| Crystal | Symmetry | System | Method | Energy relative to the unstrained structure [meV atom⁻¹] | ⟨σ∥⟩ (tension positive) [GPa] |
|---|---|---|---|---|---|
| ordered Mg0.375Zn0.625S0.875Se0.125 | P3m1 | (11-20) biaxial strain, ε = -2% | PET-OMat-S (machine-learned potential) | 5.693 | -2.055 |